Computed values

Formula & Space group & Theory & net spin moment [μB per atom] \\
\hline
Cu2SiTe2S & Cmc21 & DFT (r2SCAN) & 0.00 \\